First-principles data

crystal	symmetry	system	theory	remark	a_iso(³⁵Cl) [MHz]	b(³⁵Cl) (with A∥ = a + 2b) [MHz]
monoclinic ZrO2	P21/c	Cl on O's site next to La on Zr's site, charge +1, spin 1/2, on the O site with 3 Zr at a mean 2.09 Å, about C1 symmetry, nucleus: Cl with 2 O at 2.35 to 2.68 Å, 3 Zr at 2.49 to 2.97 Å and 1 La at 2.84 Å, part of the defect, 2.35 Å from the atom with the most spin	DD-PBE0 on HSE06 geometries	this charge is never the stable one; the isotropic part lacks core polarization	68.3	29.2
4H-CSi	P63mc, No. 186	nearest-neighbor Cl_C–Ga_Si pair, 4H polytype, charge -1, spin 1/2, on the hexagonal site of C and the hexagonal site of Si, about C1 symmetry, nucleus: Cl with 2 Si at 2.15 to 2.45 Å and 1 Ga at 2.32 Å, part of the defect, 2.45 Å from the atom with the most spin	DD-PBE0 on HSE06 geometries	the isotropic part lacks core polarization	16.1	2.66